| Crystal | Space group | System | Method | Remark | Result |
|---|---|---|---|---|---|
| adsorbed SiH₂Cl₂ on bare Cu(110) | - | associative (non-dissociative) adsorption at 0.93 nm⁻² | rev-vdW-DF2 | at best metastable, as a reacted form is lower in r2SCAN+rVV10 | shortest bond from adsorbate Si to surface Cu 2.42 angstrom |
| zinc-blende SiGe | F-43m | Cd on Si's site, an ordered alloy, charge 0, spin 1, about C3v symmetry | DD-PBE0 on HSE06 geometries | the ground state is unsure; probably depends on the cell's size | total spin population on the Cd atoms 0.17 electrons; total spin population on the Ge atoms 1.18 electrons; total spin population on the Si atoms 0.65 electrons |
| anatase (titania) | - | Mg_Ti defect, net magnetization 1 μB (q = -1), 0 μB (q = -2) | DFT-r2SCAN | one charge is never the lowest (negative U); this method missed its lab check | (−/2−) thermodynamic transition level above the valence band edge 0.23 eV; (−/2−) thermodynamic transition level below the conduction band edge 2.29 eV |
| α-cristobalite SiO₂(101) with 4.9 Q³ silanols/nm² | - | O atom (in C6H18N3O3Zr; bonded to H and O; donating an H bond to O) of the adsorbed product of the step O-Zr(NMe2)3* + O3 → O-Zr(NMe2)2(NMeCH2-OOOH)* (earlier: Zr(NMe2)4 binds at O-H and loses NMe2 as HNMe2), at a coverage of 0.61/nm² | HSE06 ΔSCF on r²SCAN+rVV10 geometries | not checked against measurements; the product may have lower forms; less sure, as electrons probably drifted into a level that the hole pulls down | O 1s binding energy minus that of O bonded to O in gaseous O₃ -2.27 eV |
| a 6-atom Zn cluster on W(110), with half a layer of O in threefold hollows (2×1) | - | lowest form found, unreacted with the surface | DFT-PBEsol | the same calculation in r2SCAN+rVV10 missed its lab check; a larger cell may hold a lower, longer shape; the flat form isn't level | E_b = [n E_adatom/slab − E_cluster/slab − (n − 1) E_slab]/n 0.19 eV; energy required to detach a single atom from the cluster onto the bare surface as an isolated adatom 0.26 eV; formation energy per atom with respect to bulk metal 0.31 eV; average binding energy per atom of the supported cluster, free-atom reference (positive = bound) 1.27 eV; energy required to break up into separate 4- and 2-atom clusters on the surface 0.33 eV; energy required to break up into separate 3- and 3-atom clusters on the surface -0.20 eV |
| O₂* → 2 O* on Me-amd-precovered Ru(10-15) (2.4 Me-amd nm⁻²) | - | 1.69 nm² cell, Me-amd: N,N'-dimethylacetamidinate | harmonic transition-state theory on RPBE//rev-vdW-DF2 | - | log10 of the site-normalized backward rate constant in s⁻¹ at unit coverages, 300 °C -16.1 |
| TaN | P-6m2 | Na migration by the vacancy mechanism, on Ta's site, paired with a vacancy of Ta | DFT-r2SCAN | a structure wasn't relaxed in its final electronic state | Bader charge on Na at the saddle point 0.77 e; Na magnetic moment at the saddle point 0.04 μ_B; relaxation volume ΔV_rel at the transition state -4.5 Å3; nearest sodium-nitrogen distance at the transition state 2.16 angstrom; nearest sodium-tantalum distance at the transition state 2.46 angstrom |
| 2H-MoS2 (P63/mmc) with N on 2.08% of the S sites (7.7×10²⁰ cm⁻³) | - | bulk layered crystal, periodic array of neutral dopants, at the undoped r2SCAN+rVV10 lattice, no spin-orbit coupling | r²SCAN on r²SCAN+rVV10 geometries | the same calculation in HSE06 missed its lab check | plasma effective mass of holes (undoped host, rigid bands, same carrier density) 0.858 m_e; unscreened Drude plasma frequency of the pure host with equivalent rigid-band hole doping 1.11 eV |
| SiMe4 adsorbed on hydroxylated β-Ga2O3(010), with 5.8 terminal OH and 5.8 bridging OH per nm² | - | associative (non-dissociative) adsorption at 0.73 nm⁻² | HSE06-D3//r²SCAN+rVV10 | not checked against measurements | binding energy to the surface (negative if bound) -0.54 eV |
| amorphous InGaZnO4 of low density (5.24 g/cm³) | - | Ga atom (bonded to 5 O; to 4 O without the defect; 2.76 Å from the defect) at an O vacancy holding one H (charge -1; as H on metal; the missing O was bonded to 2 In and 1 Zn; nearest metals In at 1.5 Å, In at 1.8 Å, Zn at 2.1 Å, Ga at 3.3 Å and Zn at 3.5 Å) | DFT-r2SCAN | such values missed their lab check; a learned potential made the glass; it may ionize in a larger cell; metals trap two of the electrons, and in HSE06 such forms are almost never as stable as charge +1 | C_Q (e²qQ/h) of ⁷¹Ga -21.9 MHz; EFG asymmetry parameter η 0.47 |
| non-crystalline In–Ga–Zn oxide with [In]:[Ga]:[Zn] = 3:1:1 | - | O atom (neighbours Zn at 2.05 Å (which has 4 O), Zn at 2.08 Å (4 O), In at 2.10 Å (5 O), In at 2.16 Å (4 O); 2.46 Å from the defect) at an O vacancy (charge +2; the missing O was bonded to 3 In and 1 Zn; nearest metals In at 2.5 Å, In at 2.6 Å, Zn at 2.7 Å, In at 2.9 Å and In at 3.4 Å) | r²SCAN with half a core hole | such values missed their lab check; a learned potential made the glass | O K-edge absorption onset shift relative to the same atom without the defect -0.16 eV; O K-edge XAS centroid shift vs. the same atom in the defect-free structure -0.20 eV |
| H/Si(110) at a coverage of one H on every top-layer Si atom | - | etch step (*Si)Si(OH)3 + H2O2(g) → *Si(OH) + Si(OH)4(g) (H2O2 breaking the last Si-Si back bond; once the site has reacted with 2 H2O), simulation cell of 1.25 nm² | HSE06-D3(BJ)//r²SCAN+rVV10 | not checked against measurements; may include the relief of strain in an etched pit | energy of the separated products relative to the separated reactants -6.32 eV; adsorbed product complex energy with respect to the isolated reactants -7.02 eV; desorption energy of the gas-phase product 0.69 eV |
| CoSi | P213 | P trapped at a vacancy of Si, P next to 7 Co and 6 Si, including the vacancy's formation, P taken from PH3 with release of H2, removed Si referred to the pure element | r²SCAN+rVV10 on rescaled r²SCAN geometries | not checked against measurements | solution energy without ZPE correction 0.36 eV; E_sol incl. r2SCAN ZPE 0.18 eV |
| monoclinic zirconium oxide | - | Nb_Zr–Sc_Zr pair, charge -1, spin 1/2, about C1 symmetry, nucleus: Zr with 7 O at 2.06 to 2.27 Å, 3.32 Å from the atom with the most spin | PBEsol on HSE06 geometries | hardly checked against measurements for such a metal; the isotropic part lacks core polarization | ⁹¹Zr anisotropic hyperfine coupling constant b (A∥ = a + 2b) -0.39 MHz |
| clean Rh(111) | - | Cl atom (bonded to 3 Rh of the surface; one of 2 alike) of reacted GaCl3 (split into ClGa (on Rh) and 2 × Cl (on Rh)), at a coverage of 1.01/nm² | r²SCAN+rVV10 | other products may be lower | shortest Cl–Rh bond length to the surface 2.41 angstrom; maximum Cl–Rh bond distance to the substrate 2.43 angstrom; height h above the top non-H atom of the adsorbate-free slab 1.9 angstrom |
| AlP (F-43m) with C on 1.56% of the P sites (3.8×10²⁰ cm⁻³) | - | periodic array of neutral dopants, at the undoped r2SCAN lattice, no spin-orbit coupling | TASK on r²SCAN geometries | not checked against measurements | energy of the lowest split conduction-band-edge level in the doped crystal relative to the undoped edge 0.020 eV; spectral weight carried by the lowest level arising from the conduction-band-edge splitting 66 %; energy shift on doping of the second-lowest component of the split conduction band minimum 0.067 eV; spectral weight of the second-lowest level of the split conduction band edge 33 % |
| GaN (P63mc) with Sb on 6.25% of the N sites (2.7×10²¹ cm⁻³) | - | periodic array of neutral dopants, at the undoped r2SCAN lattice, no spin-orbit coupling | TASK on r²SCAN geometries | not checked against measurements; the valence band edge is ill-defined | calculated second in-gap impurity band from the bottom, centroid E − E_VBM 0.93 eV; calculated second-lowest gap impurity band minimum relative to the VBM 0.62 eV; calculated upper edge of the second-lowest dopant-induced band in the band gap above the valence-band maximum 2.25 eV; electron occupancy of the next-to-lowest impurity band in the gap 100 %; Sb weight of the second-lowest in-gap impurity band 39 %; share on Sb's neighbours of the second-lowest impurity band in the gap 20 % |
| wurtzite GaN | P63mc | B on Ga's site next to Ca on Ga's site, net spin 2 μB at charge +1 and 1 μB at charge 0 | DD-r²SCAN | the same atoms are lower as another defect; from an extrapolated curve; such values missed their lab check | Franck–Condon shift d_FC in charge state +1, from the geometry of charge state 0 0.52 eV; Huang–Rhys factor on the q = +1 potential energy surface, starting from the q = 0 structure 13 |
| H₂O₂ + Al(OH)₂(NHAlF₂(H₂O))(H₂O) = AlF₂(OOH)(H₂O) + Al(OH)₂(NH₂)(H₂O) (aqueous, left to right) | - | pure water as a continuum only, non-dissociated solutes at 1 mol/L | ωB97M-V/C-PCM//B3LYP-D4 | checked against only a few measurements | ΔG_rxn at 25 °C -4.2 kJ mol⁻¹ |
| C adatom on Ir(211) precovered with 5.5 O atoms per nm² | - | in-plane cell area 1.09 nm² | r²SCAN+rVV10//rev-vdW-DF2 | the same calculation in rev-vdW-DF2 missed its lab check on clean surfaces | formation energy (reference species: CH₄(g), H₂(g)) 1.44 eV; ΔΔE_ads vs. clean surface (positive = weaker binding) 0.16 eV |
| clean Mo(110) | - | N atom (in C8H21N2Si; bonded to H, C and Si, and to Mo of the surface; one of 2 alike) of reacted SiH2(NHtBu)2 (split into C8H21N2Si (on Mo) and H (on Mo)), at a coverage of 0.65/nm² | RPBE ΔSCF on r²SCAN+rVV10 geometries | its lab check passed, but had no case like this; other products may be lower | N 1s binding energy (referenced to the Fermi level, calibrated to one measured line) 398.61 eV |
| amorphous In-Ga mixed oxide with a molar In-to-Ga ratio of 2:1 | - | O atom (neighbours Ga at 1.84 Å (which has 4 O), In at 2.14 Å (6 O), In at 2.15 Å (5 O)), defect-free, melt-quenched sample 3, broadened by 1 eV, energy scale aligned to the experimental peak of ZnO | r²SCAN with a full core hole | such values missed their lab check; a learned potential made the glass | E_onset (O K-edge, σ = 0.25 Mb) 532.11 eV; O K-edge XAS centroid (528–548 eV) 538.24 eV; E_peak (O K-edge XAS, peak 1 of 3) 534.3 eV; E_peak (O K-edge XAS, 2nd of 3 peaks) 536.6 eV; photon energy at the 3rd of 3 O K-edge absorption maxima 540.6 eV |
| gas-phase protolysis Ru(dmpd)2 + HI → Ru(dmpd)I + Hdmpd | - | Hdmpd: 2,4-dimethyl-1,3-pentadiene, dmpd: 2,4-dimethylpentadienyl | r²SCAN-D4//ωB97X-D3(BJ) | the same calculation in ωB97M-V missed its lab check on activation energies | singlet TS enthalpy at 298 K with respect to the isolated reactants (step 1 of 2) -6.6 kJ mol⁻¹ |
| slab model of the orthorhombic Pbcn HfO₂ (111) surface (free-standing, 8 cation layers) | - | indices in the a, b, c = 4.9, 5.7, 5.2 Å setting, adsorbate-free | r²SCAN on r²SCAN+rVV10 geometries | not checked against measurements; it may have no barrier to the lower form; only metastable | surface energy σ (mean of both faces) 1.49 J m-2; ΔE vs. bulk monoclinic (P21/c) 371.8 meV per cation; unsigned vacuum potential jump ΔV_vac between opposite faces 0.00 eV |
| hafnon (hafnium orthosilicate) | - | B_Si–Si_Hf pair, charge -2, spin 1/2, about Cs symmetry, nucleus: Hf with 8 O at 2.10 to 2.32 Å, 3.34 Å from the atom with the most spin, mean of 2 alike | r²SCAN on HSE06 geometries | - | local spin population from Voronoi analysis 0.003 electrons |
| Sr-Mo co-doped m-HfO₂ (P21/c), 3.12 cat% Sr and 3.12 cat% Mo | - | fully relaxed, single Hf₃₀SrMoO₆₄ SQS | DFT-HSE06 | not checked against measurements | shortest lattice parameter of the pseudocubic cell 5.142 angstrom; b_pc (a_pc ≤ b_pc ≤ c_pc) 5.185 angstrom; pseudocubic long-axis length 5.315 angstrom |
| the reactant complex of the gas-phase insertion MoOCl4 + GeH2 → MoO(GeH2Cl)Cl3 | - | singlet | ωB97X-D3(BJ) | - | length of the Mo–Cl bond that is cleaved in the reaction 2.43 angstrom; Mayer bond order of the reaction's scissile Mo–Cl bond 0.73; Mo–Ge distance (bond formed in the reaction) 3.22 angstrom; MBO of the Mo–Ge bond that forms in the reaction 0.25; Ge–Cl distance (bond formed in the reaction) 2.44 angstrom; MBO of the Ge–Cl bond that forms in the reaction 0.45 |
| HfZrO4 | Pc | Mg on Hf's site next to Y on Hf's site, an ordered alloy, in its lowest form at each charge | DFT-HSE06 | not checked against measurements | minimum principal component of the elastic dipole tensor, charge state -1, Fermi level at the valence band maximum (positive for expansion) -0.5 eV; middle eigenvalue of the elastic dipole tensor, charge state -1, E_F at the valence band maximum (positive for lattice expansion) 14.5 eV; largest principal value of the elastic dipole tensor in charge state -1 with the Fermi level at the VBM (positive for lattice expansion) 17.4 eV |
| single Ge-for-Co substitution 1.9 Å under the mixed Co–Si termination of CoSi₂(110) | - | - | BEEF-vdW on rescaled rev-vdW-DF2 geometries | the same calculation in rev-vdW-DF2 missed its lab check on pure metals; metastable, as a structure with a displaced host atom lies lower | energy to replace one cobalt atom with germanium, using solid germanium and ferromagnetic solid cobalt as reservoirs 2.33 eV; energy of the impurity at this site relative to the same kind of site 3.8 Å deep (negative means more stable here) -0.15 eV |
| a-Ti₇₂W₁₈N₁₀ | - | formed by rapid cooling of the melt | r²SCAN on PBEsol geometries | a learned potential made the glass | D(E_F) 0.97 states/(eV atom) |
| amorphous In-Ga mixed oxide with a molar In-to-Ga ratio of 1:2 | - | Ga atom (bonded to 5 O; 3.12 Å from the defect) at interstitial H (charge -1; as a hydroxyl; nearest metals Ga at 2.5 Å, In at 2.7 Å, Ga at 3.1 Å, In at 3.2 Å and Ga at 3.2 Å) | DFT-r2SCAN | not checked against measurements; a learned potential made the glass; the structure isn't a minimum in HSE06; metals trap two of the electrons, and in HSE06 such forms are almost never as stable as charge +1; includes a lasting rearrangement of the glass; without the cell's charged background, about 0.2 eV higher per unit of positive charge; with the core hole its sign may differ | Ga 1s XPS binding energy shift (initial-state approximation) referenced to the mean of all Ga sites in the defect-free film -0.39 eV; change in the atom's initial-state Ga 1s binding energy on introducing the defect 0.06 eV |
| otherwise hydrogen-terminated Ge(111) surface | - | reaction F* + H* → HF(g) (recombinative desorption) at two neighbouring top atoms (Ge-F and Ge-H), A = 1.25 nm² per surface cell | r²SCAN+rVV10 | - | transition-state interatomic distance of the F–H bond made in the reaction 1.19 angstrom; transition-state interatomic distance of the Ge–H bond broken in the reaction 1.88 angstrom; transition-state interatomic distance of the Ge–F bond broken in the reaction 2.06 angstrom; lower bound on the imaginary vibrational wavenumber of the transition state 964 cm⁻¹ |